Computed values

antipolar orthorhombic (Pbca) ZrO2 with Ca on 3.12% of the cation sites and compensating vacancies on 1.56% of the O sites, clamped to the polar phase's (001) plane at 0% biaxial strain, in its own lowest orientation, one quasi-random Zr31CaO63 cell by r2SCAN+rVV10 → average effective coordination number of Ca 6.0, average length of bonds to Ca 2.309 angstrom, average effective coordination number of Zr 6.7, average length of bonds to Zr 2.149 angstrom, average effective coordination number of O 3.4, average length of bonds to O 2.150 angstrom